Computed values

When NaPSe3 (space group P-1) is calculated with r2SCAN, the volume is 26.8 Å³ per atom. We ran PET-OMat-S (machine-learned potential) on Zr$_{2}$CrTi$_{3}$ (space group P6$_{3}$/mmc, no. 194) and found that its volume is 18.2 Å³ per atom.